r2SCAN+rVV10 and r2SCAN predicts that Pb₂HgO₂Cl₂ (C2/m) has a mean polar LO phonon energy of 26 meV.
DFT-r2SCAN predicts that Ca₃Al₃N₅ (P1̄) has a mean polar LO phonon energy of 58 meV.
DFT-r2SCAN gives bromargyrite (silver bromide) a mean polar LO phonon energy of 16 meV.
r2SCAN+rVV10 and r2SCAN gives SrMg2Bi2 (P-3m1) a mean polar LO phonon energy of 21 meV.
r2SCAN+rVV10 and r2SCAN gives zinc phosphorus trisulfide (C2/m) a mean polar LO phonon energy of 27 meV.
DFT-r2SCAN predicts that LaCu₃S₃ (P3̄1m) has a mean polar LO phonon energy of 31 meV.
DFT-r2SCAN predicts that Nowotny–Juza LiCdAs has a mean polar LO phonon energy of 29 meV.
r2SCAN+rVV10 and r2SCAN predicts that gallium telluride (R3̄m) has a mean polar LO phonon energy of 25 meV.